First-principles data

With rev-vdW-DF2, we obtain for the band of the O-H stretch of OH bonded to Hf and Si (one mode per cell) at the reacting site before the step Hf-O-H* + Hf(NMe2)4 → Hf-O-Hf(NMe2)3* + HNMe2 (earlier: HfCl4 binds at O-H and loses Cl as HCl, then H2O replaces the grafted group's Cl with OH, releasing HCl (three times)) on hydroxylated α-cristobalite SiO₂(101) (single silanols, 4.9 OH/nm²) (lateral cell size 1.6 nm²) a ⟨d⟩ of the stretching bonds of 0.979 Å.